A15 V3Sb; PBEsol+SOC; critical temperature Tc (Coulomb pseudopotential μ* = 0.10) 0.60 K; critical temperature Tc (Coulomb pseudopotential μ* = 0.16) 0.00 K
SrRu2As2 (I4/mmm, #139); r2SCAN; critical temperature Tc (Coulomb pseudopotential μ* = 0.10) 0.18 K; critical temperature Tc (Coulomb pseudopotential μ* = 0.16) 0.00 K
anti-Th3P4-type La4Sb3; PBEsol+SOC; critical temperature Tc (Coulomb pseudopotential μ* = 0.10) 1.9 K; critical temperature Tc (Coulomb pseudopotential μ* = 0.16) 0.72 K
Ni2GeSi (P21/m); r2SCAN; critical temperature Tc (Coulomb pseudopotential μ* = 0.10) 0.00 K; critical temperature Tc (Coulomb pseudopotential μ* = 0.16) 0.00 K
L12 YPd3 (Pm-3m); r2SCAN; critical temperature Tc (Coulomb pseudopotential μ* = 0.10) 0.00 K; critical temperature Tc (Coulomb pseudopotential μ* = 0.16) 0.00 K
TaW (Imma, #74); r2SCAN; critical temperature Tc (Coulomb pseudopotential μ* = 0.10) 0.26 K; critical temperature Tc (Coulomb pseudopotential μ* = 0.16) 0.00 K
TiCu2P (I41/amd, #141); r2SCAN; critical temperature Tc (Coulomb pseudopotential μ* = 0.10) 1.8 K; critical temperature Tc (Coulomb pseudopotential μ* = 0.16) 0.41 K
Y2MgGe2 (P4/mbm, #127); r2SCAN; critical temperature Tc (Coulomb pseudopotential μ* = 0.10) 0.00 K; critical temperature Tc (Coulomb pseudopotential μ* = 0.16) 0.00 K
Ca3Ir4Si4 (I-43m, #217); PBEsol+SOC; critical temperature Tc (Coulomb pseudopotential μ* = 0.10) 3.8 K; critical temperature Tc (Coulomb pseudopotential μ* = 0.16) 1.5 K
Cu3SbSe4 (I-42m); r2SCAN; critical temperature Tc (Coulomb pseudopotential μ* = 0.10) 0.00 K; critical temperature Tc (Coulomb pseudopotential μ* = 0.16) 0.00 K
HfAl4C4 (P-3m1, #164); r2SCAN; critical temperature Tc (Coulomb pseudopotential μ* = 0.10) 0.00 K; critical temperature Tc (Coulomb pseudopotential μ* = 0.16) 0.00 K
InSb-IV (Cmcm, #63); PBEsol+SOC; critical temperature Tc (Coulomb pseudopotential μ* = 0.10) 1.9 K; critical temperature Tc (Coulomb pseudopotential μ* = 0.16) 0.83 K
Au2Bi (Fd-3m, #227); PBEsol+SOC; critical temperature Tc (Coulomb pseudopotential μ* = 0.10) 1.0 K; critical temperature Tc (Coulomb pseudopotential μ* = 0.16) 0.40 K
Zr6ON (R-3); r2SCAN; critical temperature Tc (Coulomb pseudopotential μ* = 0.10) 0.36 K; critical temperature Tc (Coulomb pseudopotential μ* = 0.16) 0.00 K
Mg6Si2N (Fm-3m, #225); r2SCAN; critical temperature Tc (Coulomb pseudopotential μ* = 0.10) 1.9 K; critical temperature Tc (Coulomb pseudopotential μ* = 0.16) 0.41 K
MgAl2Si2 (P-3m1); r2SCAN; critical temperature Tc (Coulomb pseudopotential μ* = 0.10) 0.00 K; critical temperature Tc (Coulomb pseudopotential μ* = 0.16) 0.00 K
HfGeS (P4/nmm, #129); r2SCAN; critical temperature Tc (Coulomb pseudopotential μ* = 0.10) 0.00 K; critical temperature Tc (Coulomb pseudopotential μ* = 0.16) 0.00 K
HfAuGa (P-6m2, #187); PBEsol+SOC; critical temperature Tc (Coulomb pseudopotential μ* = 0.10) 0.00 K; critical temperature Tc (Coulomb pseudopotential μ* = 0.16) 0.00 K
MnP-type ZrTe; PBEsol+SOC; critical temperature Tc (Coulomb pseudopotential μ* = 0.10) 0.00 K; critical temperature Tc (Coulomb pseudopotential μ* = 0.16) 0.00 K
LaCu4P3 (P4/nmm, #129); r2SCAN; critical temperature Tc (Coulomb pseudopotential μ* = 0.10) 0.00 K; critical temperature Tc (Coulomb pseudopotential μ* = 0.16) 0.00 K
HfSn (P213, #198); PBEsol+SOC; critical temperature Tc (Coulomb pseudopotential μ* = 0.10) 6.6 K; critical temperature Tc (Coulomb pseudopotential μ* = 0.16) 4.5 K
CaAg8Zn4 (I4/mmm, #139); r2SCAN; critical temperature Tc (Coulomb pseudopotential μ* = 0.10) 0.00 K; critical temperature Tc (Coulomb pseudopotential μ* = 0.16) 0.00 K
L10 PdZn (P4/mmm); r2SCAN; critical temperature Tc (Coulomb pseudopotential μ* = 0.10) 0.00 K; critical temperature Tc (Coulomb pseudopotential μ* = 0.16) 0.00 K
InNbS2 (P-6m2, #187); r2SCAN; critical temperature Tc (Coulomb pseudopotential μ* = 0.10) 3.3 K; critical temperature Tc (Coulomb pseudopotential μ* = 0.16) 1.6 K